Calculated properties

r²SCAN+rVV10 with HSE06 band edges gives HfSiS/monolayer PtS2 (remark: this method failed a lab check: a barrier's change between two contacts, against spectra) an n-type Schottky barrier of 0.647 eV and a p-type Schottky barrier of 2.004 eV.
r²SCAN with HSE06 band edges predicts that a Ba/GaSb (100) Schottky junction (remark: this method failed a lab check: a barrier's change between two contacts on one III–V crystal; this method failed a lab check: a barrier's change between two nitrides or other such compounds on Si or Ge) has an n-type Schottky barrier of 0.13 eV and a p-type Schottky barrier of 0.41 eV.
r²SCAN with HSE06 band edges gives a TaN/c-BN (110) Schottky junction (remark: this method failed its lab check) an n-type Schottky barrier of 3.12 eV and a p-type Schottky barrier of 2.66 eV.
r²SCAN+rVV10 with HSE06 band edges gives the PdAs2 (111) [Pa-3]/Li2Se (111) [Fm-3m] interface (remark: this method failed a lab check: a barrier's change between two metals on one substrate) an n-type Schottky barrier of 1.67 eV and a p-type Schottky barrier of 2.00 eV.
r²SCAN+rVV10 with HSE06 band edges gives the SrGa4 (101) [I4/mmm]/MoS2 (0001) [R3m] interface (remark: this method failed a lab check: a barrier's change between two metals on one substrate) an n-type Schottky barrier of 0.36 eV and a p-type Schottky barrier of 1.05 eV.
r²SCAN with HSE06 band edges gives an YRh2/c-BN (001) Schottky junction (remark: this method failed its lab check) an n-type Schottky barrier of 3.72 eV and a p-type Schottky barrier of 2.06 eV.
r²SCAN with hybrid band edges predicts that a La0.9Ti0.1O0.94N0.4 gate dielectric on 4H-SiC (remark: a learned potential made the glass; this method failed a lab check: barrier for electrons) has an electron barrier height of -0.209 eV.
r²SCAN+rVV10 with HSE06 band edges predicts that the Mo2B (101) [I4/mcm]/La2Zr2O7 (110) [Fd-3m] interface (remark: this method failed a lab check: a barrier's change between two metals on one substrate) has an n-type Schottky barrier of 1.79 eV and a p-type Schottky barrier of 3.76 eV.